First-principles data

β-ZnCePO (under biaxial strain of -0.75% in the (10-10) plane) was studied in mBEEF, where its density of electronic states g(E) within roughly 0.2 eV on either side of the Fermi level equals 0.323 states/eV per atom, its near-E_F spin polarization equals 100 % and its max. atomic spin moment m_s equals 0.901 μ_B.
Fe8Hg (I4/mmm) was studied in vdW-DF2, where its density of electronic states g(E) within roughly 0.2 eV on either side of the Fermi level equals 0.870 states/eV per atom, its near-E_F spin polarization equals -18.71 % and its max. atomic spin moment m_s equals 2.450 μ_B.
monoclinic Bi2Ru (C2/m) was studied in HSE06, where its density of electronic states g(E) within roughly 0.2 eV on either side of the Fermi level equals 0.468 states/eV per atom.
Hf8Ni (I4/mmm) was studied in r2SCAN, where its density of electronic states g(E) within roughly 0.2 eV on either side of the Fermi level equals 1.414 states/eV per atom.
orthorhombic CuNa2SbS4 (Amm2) (under biaxial strain of +3% in the (001) plane) was studied in PBEsol (remark: doubtful), where its density of electronic states g(E) within roughly 0.2 eV on either side of the Fermi level equals 0.707 states/eV per atom and its elastic strain energy equals 4.215 meV atom⁻¹.
hexagonal ZnCuAs (P6_3mc) (under biaxial strain of -4.5% in the (11-20) plane) was studied in SCAN+rVV10, where its density of electronic states g(E) within roughly 0.2 eV on either side of the Fermi level equals 0.075 states/eV per atom.
GeSi4C (Imm2) was studied in PBEsol, where its density of electronic states g(E) within roughly 0.2 eV on either side of the Fermi level equals 0.044 states/eV per atom.
tetragonal GaCu2AgTe4 (I-42m) ((001) biaxial strain, ε_∥ = +2%, ε_⊥ = 0) was studied in PBEsol, where its density of electronic states g(E) within roughly 0.2 eV on either side of the Fermi level equals 0.606 states/eV per atom, its elastic strain energy equals 7.658 meV atom⁻¹ and its ⟨σ_∥⟩ (tension positive) equals 2.255 GPa.
trigonal NiCo2NbSi5 (P3m1) was studied in r2SCAN, where its density of electronic states g(E) within roughly 0.2 eV on either side of the Fermi level equals 0.217 states/eV per atom.
perovskite-type Mn4C (Pm-3m) (ε_[001] = +2.4%, uniaxial) was studied in PBEsol (remark: doubtful), where its density of electronic states g(E) within roughly 0.2 eV on either side of the Fermi level equals 0.812 states/eV per atom, its max. atomic spin moment m_s equals 3.194 μ_B, its orbital moment m_orb of the most strongly magnetic element equals 0.021 μ_B, its elastic strain energy equals 8.829 meV atom⁻¹ and its uniaxial normal stress (compression negative) equals 11.21 GPa.
Within r2SCAN, monoclinic SnPd4Pt3 (C2/m) is found to have a density of electronic states g(E) within roughly 0.2 eV on either side of the Fermi level of 0.946 states/eV per atom.
Within N12-SX, trigonal ordered CaAuAs0.5Sb0.5 (P3m1) (under biaxial strain of +3% in the (0001) plane) is found to have a density of electronic states g(E) within roughly 0.2 eV on either side of the Fermi level of 0.044 states/eV per atom.
hexagonal Ga2RuTi6 (P-62m) was studied in r2SCAN+rVV10, where its density of electronic states g(E) within roughly 0.2 eV on either side of the Fermi level equals 1.105 states/eV per atom.
orthorhombic Ga2FeCe (Cmcm) was studied in r2SCAN+rVV10, where its density of electronic states g(E) within roughly 0.2 eV on either side of the Fermi level equals 1.013 states/eV per atom.
Within OFR2, Ti (Cccm) is found to have a density of electronic states g(E) within roughly 0.2 eV on either side of the Fermi level of 1.995 states/eV per atom.
Within WC, Hf3Ru4Zn (R-3m) is found to have a density of electronic states g(E) within roughly 0.2 eV on either side of the Fermi level of 0.507 states/eV per atom.